Task: estimate the PBEsol ΔSCF on r2SCAN+rVV10 geometries result for a Si atom (bonded to 2 F, and to O and Ru of the surface) of intact adsorbed SiF2 on (2×2)-O_hcp/Ru(0001) at θ_O = 0.25 (coverage 0.99 per nm²) (remark: not checked against measurements; a bond of the surface opens).
Answer: EB(Si 2p3/2) + Φ(adsorbate-free surface) − EB(Si 2p3/2 of Si bonded to 2 F in gas-phase SiF2) -4.01 eV

Q: What does PBEsol ΔSCF on r2SCAN+rVV10 geometries give for a Si atom (in SiH3; bonded to 3 H, and to O of the surface) of the adsorbed product of the step SiH3(NiPr2) → SiH3* + NiPr2* on bare (110) surface of rutile TiO2 (coverage 0.87 per nm²) (remark: not checked against measurements; the product may have lower forms)?
A: The Si 2p3/2 XPS chemical shift vs. the Si atom bonded to 3 H and N in the free SiH3(NiPr2) molecule is 0.56 eV.

Q: What does RPBE ΔSCF on r2SCAN+rVV10 geometries give for a Si atom (in SiH3; bonded to 3 H, and to 3 Ta of the surface) of the adsorbed product of the step SiH4 → SiH3* + H* on adsorbate-free Ta(110) (coverage 0.81 per nm²) (remark: not checked against measurements; the product may have lower forms)?
A: The EB(Si 2p3/2) + Φ(adsorbate-free surface) − EB(Si 2p3/2 of Si bonded to 4 H in gas-phase SiH4) is -2.95 eV.

Q: What does r2SCAN ΔSCF on r2SCAN+rVV10 geometries give for a Si atom (in Cl2Si; bonded to 2 Cl, and to 3 Pd of the surface) of reacted SiH2Cl2 (split into Cl2Si (on Pd) and 2 × H (on Pd)) on bare Pd(111) (coverage 0.95 per nm²) (remark: not checked against measurements; other products may be lower)?
A: The work-function-corrected Si 2p3/2 BE shift (adsorbate-free surface Φ added) relative to Si coordinated by 2 H and 2 Cl in gas-phase SiH2Cl2 is -2.97 eV, the ΔEB(Si 2p3/2), initial-state part (vs. Si bound to 2 H and 2 Cl in gas-phase SiH2Cl2, adsorbate-free surface WF added) is 0.51 eV and the final-state (screening) part of the Si 2p3/2 shift (relative to Si bonded to 2 H and 2 Cl in gaseous SiH2Cl2, after adding the adsorbate-free surface's work function) is -3.48 eV.

Task: estimate the HSE06 ΔSCF on r2SCAN+rVV10 geometries result for a Si atom (in H2ISi; bonded to 2 H and I, and to Ge of the surface) of reacted SiH2I2 (split into H2ISi (on Ge) and I (on Si)) on (OH + H)/Si0.5Ge0.5(100) (Si–OH and Ge–H on each dimer, alternate sides of the row) (coverage 0.82 per nm²) (remark: not checked against measurements; one random arrangement of the alloy; other products may be lower).
Answer: Si 2p3/2 binding energy shift with respect to Si bound to 2 H and 2 I atoms in gaseous SiH2I2 -2.77 eV

Q: What does PBEsol ΔSCF on r2SCAN+rVV10 geometries give for a Si atom (in Cl2Si; bonded to 2 Cl, and to 2 O of the surface) of the adsorbed product of the step SiCl3* → SiCl2* + Cl* (earlier: Si2Cl6 dissociates at its bond to SiCl3; SiCl3 = trichlorosilyl) on bare monoclinic ZrO2(-111) (coverage 0.75 per nm²) (remark: not checked against measurements; the product may have lower forms)?
A: The Si 2p3/2 core-level shift (CLS) from the line of Si with bonds to 3 Cl and to Si in gas-phase Si2Cl6 is -1.98 eV.

Q: What does HSE06 ΔSCF on r2SCAN+rVV10 geometries give for a Si atom (in SiH3; bonded to 3 H, and to O of the surface) of the adsorbed product of the step O-H* + SiH3(NiPr2) → O-SiH3* + HNiPr2 on hydroxylated α-Al2O3(0001), with 5.1 terminal OH and 5.1 bridging OH per nm² (coverage 0.73 per nm²) (remark: not checked against measurements; the product may have lower forms)?
A: The Si 2p3/2 XPS chemical shift vs. the Si atom bonded to 3 H and N in the free SiH3(NiPr2) molecule is 0.15 eV.

Task: estimate the HSE06 ΔSCF on r2SCAN+rVV10 geometries result for a Si atom (in C3H9Si; bonded to 3 C, and to F of the surface) of reacted SiMe3Cl (split into C3H9Si (on F) and Cl (on Zn)) on wurtzite ZnO(10-10) bearing 11.9 F per nm² after fluorination (coverage 0.75 per nm²) (remark: not checked against measurements; the surface is metastable, as it has a lower form; other products may be lower).
Answer: Si 2p3/2 core-level shift with respect to Si bound to 3 C and Cl in gaseous trimethylchlorosilane 0.39 eV

Task: estimate the PBEsol ΔSCF on r2SCAN+rVV10 geometries result for a Si atom (bonded to O and 3 C) of intact adsorbed SiMe3(OH) on Ir(111) surface with a 1/4 ML (2×2) oxygen overlayer in fcc hollow sites (coverage 0.98 per nm²) (remark: not checked against measurements).
Answer: core-level Si 2p3/2 binding-energy shift (relative to Si bonded to O and 3 C in gaseous SiMe3(OH), after adding the adsorbate-free surface's work function) 0.01 eV

Q: What does PBEsol ΔSCF on r2SCAN+rVV10 geometries give for a Si atom (bonded to 2 H and 2 I, and to N of the surface) of intact adsorbed SiH2I2 on bare cubic TaN(100), distorted (coverage 0.65 per nm²) (remark: not checked against measurements; the thin slab distorts; the surface is metastable, as it has a lower form; the slab is probably too thin, so it may be 0.4 eV off; at best metastable, as a reacted form is lower)?
A: The work-function-corrected Si 2p3/2 BE shift (adsorbate-free surface Φ added) relative to Si coordinated by 2 H and 2 I in gas-phase SiH2I2 is -2.81 eV.

Task: estimate the HSE06 ΔSCF on r2SCAN+rVV10 geometries result for a Si atom (in SiH3; bonded to 3 H, and to C of the surface) of reacted SiH4 (split into SiH3 (on C) and H (on C)) on clean, symmetrically dimerized (2×1) diamond(100) surface (coverage 0.99 per nm²) (remark: not checked against measurements; other products may be lower).
Answer: Si 2p3/2 CLS relative to Si coordinated to 4 H in an isolated SiH4 molecule -1.15 eV

Task: estimate the PBEsol ΔSCF on r2SCAN+rVV10 geometries result for a Si atom (in C4H12NSi; bonded to 2 H and N, and to Si of the surface) of reacted SiH2(NEt2)2 (split into C4H12NSi (on Si) and C4H10N (on Si)) on bare Si(100), with buckled dimers (p(2×2)) (coverage 0.42 per nm²) (remark: not checked against measurements; other products may be lower).
Answer: ΔBE Si 2p3/2 vs. isolated SiH2(NEt2)2 molecule (Si bonded to 2 H and 2 N) -0.01 eV

Q: What does all-electron r2SCAN ΔSCF on r2SCAN+rVV10 geometries give for a Si atom (bonded to 2 H and 2 Br) of gaseous dibromosilane (SiH2Br2) (isolated molecule)?
A: The Si 2p3/2 CLS relative to Si coordinated to 4 H in an isolated SiH4 molecule is 1.32 eV.

Task: estimate the all-electron r2SCAN ΔSCF on r2SCAN+rVV10 geometries result for a Si atom (bonded to 3 C and Cl) of gaseous chlorotrimethylsilane (SiMe3Cl) (isolated molecule).
Answer: Si 2p3/2 CLS relative to Si coordinated to 4 H in an isolated SiH4 molecule -0.29 eV

Q: What does r2SCAN ΔSCF on r2SCAN+rVV10 geometries give for a Si atom (in SiH; bonded to H, and to 3 Co of the surface) of the adsorbed product of the step SiH2* → SiH* + H* (earlier: SiH4 dissociates at its bond to H, then the fragment gives H to the face) on bare Co(0001) (coverage 1.19 per nm²) (remark: not checked against measurements; the product may have lower forms)?
A: The EB(Si 2p3/2) + Φ(adsorbate-free surface) − EB(Si 2p3/2 of Si bonded to 4 H in gas-phase SiH4) is -3.04 eV, the silicon 2p3/2 chemical shift (initial-state part, relative to silicon bonded to 4 H in SiH4 vapour, after adding the work function of the surface without adsorbates) is 1.28 eV and the final-state (FS) term of the Si 2p3/2 CLS (ref. Si bound to 4 H in SiH4 gas, adsorbate-free surface WF added) is -4.32 eV.

Q: What does PBEsol ΔSCF on r2SCAN+rVV10 geometries give for a Si atom (in F3Si; bonded to 3 F, and to O of the surface) of reacted SiF4 (split into F3Si (on Ga and O) and F (on Ga)) on clean β-Ga2O3(010) surface (coverage 0.73 per nm²) (remark: not checked against measurements; the surface is metastable, as it has a lower form; other products may be lower)?
A: The Si 2p3/2 CLS relative to Si coordinated to 4 F in an isolated SiF4 molecule is -1.65 eV.

Task: estimate the r2SCAN ΔSCF on r2SCAN+rVV10 geometries result for a Si atom (in C2H8NSi; bonded to 2 H and N, and to N of the surface) of reacted SiH3(NMe2) (split into C2H8NSi (on Al and N) and H (on Al)) on clean AlN(10-10) (coverage 1.08 per nm²) (remark: not checked against measurements; other products may be lower).
Answer: core-level Si 2p3/2 binding-energy shift (relative to Si bonded to 3 H and N in gaseous SiH3(NMe2)) -0.33 eV, initial-state part of the Si 2p3/2 shift (relative to Si bonded to 3 H and N in gaseous SiH3(NMe2)) 1.15 eV and final-state (screening) part of the Si 2p3/2 shift (relative to Si bonded to 3 H and N in gaseous SiH3(NMe2)) -1.48 eV

Task: estimate the PBEsol ΔSCF on r2SCAN+rVV10 geometries result for a Si atom (in ClH2Si; bonded to 2 H and Cl, and to P of the surface) of reacted SiH2Cl2 (split into ClH2Si (on P) and Cl (on In)) on clean InP(110) (coverage 0.68 per nm²) (remark: not checked against measurements; other products may be lower).
Answer: Si 2p3/2 binding energy shift with respect to Si bound to 2 H and 2 Cl atoms in gaseous SiH2Cl2 -2.38 eV

Task: estimate the r2SCAN ΔSCF on r2SCAN+rVV10 geometries result for a Si atom (bonded to 3 H, and to Co and Si of the surface) of intact adsorbed SiH3 on uncovered (111) face of CoSi2 with a terminal silicon–cobalt–silicon trilayer (coverage 0.91 per nm²) (remark: not checked against measurements).
Answer: EB(Si 2p3/2) + Φ(adsorbate-free surface) − EB(Si 2p3/2 of Si bonded to 4 H in gas-phase SiH4) -1.90 eV, silicon 2p3/2 chemical shift (initial-state part, relative to silicon bonded to 4 H in SiH4 vapour, after adding the work function of the surface without adsorbates) 1.61 eV and final-state (FS) term of the Si 2p3/2 CLS (ref. Si bound to 4 H in SiH4 gas, adsorbate-free surface WF added) -3.51 eV

Task: estimate the PBEsol ΔSCF on r2SCAN+rVV10 geometries result for a Si atom (in Cl3Si; bonded to 3 Cl, and to Ge of the surface; one of 2 alike) of the adsorbed product of the step Si2Cl6 → SiCl3* + SiCl3* (SiCl3 = trichlorosilyl) on adsorbate-free Ge(100) with buckled Ge-Ge dimers in a p(2×2) arrangement (coverage 0.78 per nm²) (remark: not checked against measurements; the product may have lower forms).
Answer: Si 2p3/2 core-level shift (CLS) from the line of Si with bonds to 3 Cl and to Si in gas-phase Si2Cl6 -2.28 eV

Task: estimate the PBEsol ΔSCF on r2SCAN+rVV10 geometries result for a Si atom (bonded to 3 H, and to 2 Ti of the surface) of intact adsorbed SiH3 on bare TiN(100) (coverage 0.86 per nm²) (remark: not checked against measurements).
Answer: EB(Si 2p3/2) + Φ(adsorbate-free surface) − EB(Si 2p3/2 of Si bonded to 4 H in gas-phase SiH4) -4.40 eV

Task: estimate the RPBE ΔSCF on r2SCAN+rVV10 geometries result for a Si atom (in C3H9Si; bonded to 3 C, and to O of the surface) of the adsorbed product of the step SiMe3(NMe2) → SiMe3* + NMe2* on W(110), with half a layer of O in threefold hollows (2×1) (coverage 0.88 per nm²) (remark: not checked against measurements; the product may have lower forms).
Answer: core-level Si 2p3/2 binding-energy shift (relative to Si bonded to N and 3 C in gaseous SiMe3(NMe2), after adding the adsorbate-free surface's work function) 0.28 eV

Task: estimate the PBEsol ΔSCF on r2SCAN+rVV10 geometries result for a Si atom (in C2H6ClSi; bonded to 2 C and Cl, and to O of the surface) of reacted SiMe2Cl2 (split into C2H6ClSi (on Hf and O) and Cl (on Hf)) on pristine (-111) facet of m-HfO2 (coverage 0.76 per nm²) (remark: not checked against measurements; other products may be lower).
Answer: core-level Si 2p3/2 binding-energy shift (relative to Si bonded to 2 C and 2 Cl in gaseous SiMe2Cl2) -0.87 eV

Task: estimate the HSE06 ΔSCF on r2SCAN+rVV10 geometries result for a Si atom (in C5H16NSi, which has no bond to the surface; bonded to 3 C and N) of reacted SiMe3(NMe2) (turned into C5H16NSi (with H from the slab, with no bond to the surface)) on amorphous Ta2O5 with 4.7 OH groups/nm² (coverage 0.79 per nm²) (remark: not checked against measurements; one small patch, and a learned potential made the glass; the surface is metastable, as it has a lower form; other products may be lower).
Answer: binding-energy shift ΔEB of the Si 2p3/2 level from that of Si bound to N and 3 C in gaseous (CH3)3SiN(CH3)2 0.66 eV